Formula & Theory & Energy referenced to the starting point [eV] \\
\hline
Si: the Si(001) surface with 1 P and 2 H added, and 2 Si removed, structure 18ebb6 & PBEsol & 0.30 \\